Task: estimate the HSE06 hybrid DFT result for a (001)-oriented surface of La$_3$GeS$_2$ [#71] (d$_{slab}$ = 18.8 Å) (remark: doubtful: it includes the strain energy of another functional's geometry).
Answer: specific surface energy 0.8 J/m^2

Task: estimate the r2SCAN meta-GGA result for a (10-10)-oriented surface of Sc$_3$Rh$_4$Cu [#166] (d$_{slab}$ = 3.8 Å).
Answer: specific surface energy 2.0 J/m^2

Q: What does r2SCAN meta-GGA give for the (110) surface of Zr4TiN5 [I4/m] (5.0 Å film)?
A: The specific surface energy is 2.3 J/m^2.

Task: estimate the SevenNet-l3i5 (machine-learned potential) result for a (001)-oriented surface of AuAl$_8$ [#139] (d$_{slab}$ = 4.0 Å).
Answer: specific surface energy 0.8 J/m^2

Q: What does N12 give for a (11-20)-oriented surface of Y$_3$Sb$_2$Se [#164] (d$_{slab}$ = 6.4 Å) (remark: doubtful: it includes the strain energy of another functional's geometry)?
A: The specific surface energy is 1.0 J/m^2.

Task: estimate the PET-OMat-S (machine-learned potential) result for the (100) surface of Rb2PtAs2 [Cmcm] (9.9 Å film).
Answer: specific surface energy 0.2 J/m^2

Task: estimate the EAM (force field) result for a (110)-oriented surface of TiTa [#123] (d$_{slab}$ = 8.2 Å).
Answer: specific surface energy 1.9 J/m^2

Q: What does HSE06 hybrid DFT give for a (110)-oriented surface of NiAu$_2$Zn [#99] (d$_{slab}$ = 8.1 Å) (remark: doubtful: it includes the strain energy of another functional's geometry)?
A: The specific surface energy is 1.1 J/m^2.

Task: estimate the PET-OMat-S (machine-learned potential) result for a (100)-oriented surface of LaFeCN [#129] (d$_{slab}$ = 3.6 Å).
Answer: specific surface energy 1.4 J/m^2

Q: What does r2SCAN+rVV10 give for a (010)-oriented surface of LiMnF$_4$ [#14] (d$_{slab}$ = 7.0 Å)?
A: The specific surface energy is 0.6 J/m^2.

Task: estimate the r2SCAN+SOC result for a (110)-oriented surface of La$_5$AgIn$_4$ [#123] (d$_{slab}$ = 5.2 Å) (remark: doubtful: it includes the strain energy of another functional's geometry).
Answer: specific surface energy 0.8 J/m^2

Q: What does HSE06 hybrid DFT give for the (010) surface of MnFe4Ni [Amm2] (7.1 Å film) (remark: doubtful: it includes the strain energy of another functional's geometry)?
A: The specific surface energy is 1.7 J/m^2.